With harmonic transition-state theory on RPBE//rev-vdW-DF2, we obtain for the reaction SiClF3* → SiF3* + Cl* on Si/Ti-terminated C54-TiSi2(131) (axes a < b < c) a log10 of the rate constant of the forward reaction in s⁻¹ at 200 °C of 9.0, a log10 of the rate constant of the forward reaction in s⁻¹ at 300 °C of 9.6, a log10 of the rate constant of the forward reaction in s⁻¹ at 400 °C of 10.0, a lg(k_rev/s⁻¹) at 300 °C, site-normalised, unit coverages of -4.0 and a base-10 logarithm of the reactive sticking coefficient at 300 °C of -6.7.

With harmonic transition-state theory on optB88-vdW//rev-vdW-DF2, we obtain for Ir(111): cyclo[C(CHC)CCHCHCH]* → cyclo[C(CHC)CCCHCH]* + H* (remark: the same calculation in rev-vdW-DF2 missed its lab check on barriers) a log10 of the rate constant of the forward reaction in s⁻¹ at 200 °C of 4.5, a log10 of the rate constant of the forward reaction in s⁻¹ at 300 °C of 6.3, a log10 of the rate constant of the forward reaction in s⁻¹ at 400 °C of 7.5 and a lg(k_rev/s⁻¹) at 300 °C, site-normalised, unit coverages of 6.9.

With harmonic transition-state theory on r2SCAN+rVV10//rev-vdW-DF2, we obtain for the reaction RuF* → Ru* + F* on Ru/Si-terminated CsCl-type RuSi(110) (remark: the same calculation in rev-vdW-DF2 missed its lab check on barriers) a log10 of the rate constant of the forward reaction in s⁻¹ at 200 °C of 3.7, a log10 of the rate constant of the forward reaction in s⁻¹ at 300 °C of 5.2, a log10 of the rate constant of the forward reaction in s⁻¹ at 400 °C of 6.3 and a lg(k_rev/s⁻¹) at 300 °C, site-normalised, unit coverages of 5.7.

Calculations on the reaction Ti(N(CH3)2)2(NH3)Cl* → Ti(N(CH3)2)2(NH3)* + Cl* on N/Ti-terminated TiN(100) with harmonic transition-state theory on RPBE//rev-vdW-DF2 yield a log10 of the rate constant of the forward reaction in s⁻¹ at 200 °C of 6.6, a log10 of the rate constant of the forward reaction in s⁻¹ at 300 °C of 7.7, a log10 of the rate constant of the forward reaction in s⁻¹ at 400 °C of 8.5 and a lg(k_rev/s⁻¹) at 300 °C, site-normalised, unit coverages of 11.0.

With harmonic transition-state theory on optB88-vdW//rev-vdW-DF2, we obtain for Ru(C2H5)(CO)* → Ru(CO)* + C2H5* on Ru(10-11) (remark: the same calculation in rev-vdW-DF2 missed its lab check on barriers) a log10 of the rate constant of the forward reaction in s⁻¹ at 200 °C of 10.8, a log10 of the rate constant of the forward reaction in s⁻¹ at 300 °C of 11.1, a log10 of the rate constant of the forward reaction in s⁻¹ at 400 °C of 11.4 and a lg(k_rev/s⁻¹) at 300 °C, site-normalised, unit coverages of 10.0.

Calculations on the elementary step CH3CH2OH* + * → CH2CH2OH* + H* on Rh(111) with harmonic transition-state theory on rev-vdW-DF2 (remark: this method missed its lab check on barriers) yield a log10 of the rate constant of the forward reaction in s⁻¹ at 200 °C of 6.5, a log10 of the rate constant of the forward reaction in s⁻¹ at 300 °C of 7.5, a log10 of the rate constant of the forward reaction in s⁻¹ at 400 °C of 8.1, a lg(k_rev/s⁻¹) at 300 °C, site-normalised, unit coverages of 7.3 and a base-10 logarithm of the reactive sticking coefficient at 300 °C of -2.6.

Calculations on the reaction C2H6* → 2 CH3* on Si-terminated NbSi2(10-12) with harmonic transition-state theory on rev-vdW-DF2 (remark: this method missed its lab check on barriers) yield a log10 of the rate constant of the forward reaction in s⁻¹ at 200 °C of -11.2, a log10 of the rate constant of the forward reaction in s⁻¹ at 300 °C of -7.1, a log10 of the rate constant of the forward reaction in s⁻¹ at 400 °C of -4.3, a lg(k_rev/s⁻¹) at 300 °C, site-normalised, unit coverages of -11.5 and a base-10 logarithm of the reactive sticking coefficient at 300 °C of -19.2.

With harmonic transition-state theory on r2SCAN+rVV10//rev-vdW-DF2, we obtain for the reaction COOH* → CO* + OH* on Si-terminated NiSi2(111) (remark: the same calculation in rev-vdW-DF2 missed its lab check on barriers) a log10 of the rate constant of the forward reaction in s⁻¹ at 200 °C of 5.2, a log10 of the rate constant of the forward reaction in s⁻¹ at 300 °C of 6.4, a log10 of the rate constant of the forward reaction in s⁻¹ at 400 °C of 7.4 and a lg(k_rev/s⁻¹) at 300 °C, site-normalised, unit coverages of 1.2.

Calculations on the reaction MoH2Cp2* → MoHCp2* + H* on Mo(110) precovered with 11.4 NH per nm² (simulation cell of 1.75 nm² in the surface plane) with harmonic transition-state theory on rev-vdW-DF2 (remark: this method missed its lab check on clean surfaces' barriers; it may split as it lands; may be too fast, as any rise to the separated fragments isn't counted) yield a log10 of the rate constant of the forward reaction in s⁻¹ at 200 °C of -5.3, a log10 of the rate constant of the forward reaction in s⁻¹ at 300 °C of -2.1 and a log10 of the rate constant of the forward reaction in s⁻¹ at 400 °C of 0.1.

With harmonic transition-state theory on optB88-vdW//rev-vdW-DF2, we obtain for the reaction CHCHCCH* → CHCCH* + CH* on Si-terminated hexagonal MoSi2(10-11) (remark: the same calculation in rev-vdW-DF2 missed its lab check on barriers) a log10 of the rate constant of the forward reaction in s⁻¹ at 200 °C of -2.5, a log10 of the rate constant of the forward reaction in s⁻¹ at 300 °C of 0.3, a log10 of the rate constant of the forward reaction in s⁻¹ at 400 °C of 2.2 and a lg(k_rev/s⁻¹) at 300 °C, site-normalised, unit coverages of 0.4.

With harmonic transition-state theory on RPBE//rev-vdW-DF2, we obtain for the reaction dmap* → CH3N(CH3)CH2C(CH3)O* + H* on Al-terminated θ-CuAl2(001) (dmap: 1-dimethylamino-2-propoxide) (remark: the saddle has no imaginary mode on a rigid slab) a log10 of the rate constant of the forward reaction in s⁻¹ at 200 °C of -4.0, a log10 of the rate constant of the forward reaction in s⁻¹ at 300 °C of -1.0, a log10 of the rate constant of the forward reaction in s⁻¹ at 400 °C of 1.1 and a lg(k_rev/s⁻¹) at 300 °C, site-normalised, unit coverages of 1.7.

Calculations on SiCl2* → SiCl* + Cl* on Ni/Si-terminated NiSi(111) with harmonic transition-state theory on optB88-vdW//rev-vdW-DF2 (remark: the same calculation in rev-vdW-DF2 missed its lab check on barriers) yield a log10 of the rate constant of the forward reaction in s⁻¹ at 200 °C of 7.5, a log10 of the rate constant of the forward reaction in s⁻¹ at 300 °C of 8.3, a log10 of the rate constant of the forward reaction in s⁻¹ at 400 °C of 8.9, a lg(k_rev/s⁻¹) at 300 °C, site-normalised, unit coverages of 1.8 and a base-10 logarithm of the reactive sticking coefficient at 300 °C of 0.0.